{"compound": "Mo self-diffusion along the Σ3 (111)[1-10] symmetric tilt grain boundary in bcc Mo", "method": "r²SCAN", "remark": "this method missed its lab check", "vacancy migration barrier along [1-10] (Mo vacancy) [eV]": 0.81, "vacancy migration barrier along [11-2] (Mo vacancy) [eV]": 0.84, "self-interstitial migration barrier along [1-10] (Mo) [eV]": 1.25, "self-interstitial migration barrier along [11-2] (Mo) [eV]": 1.25}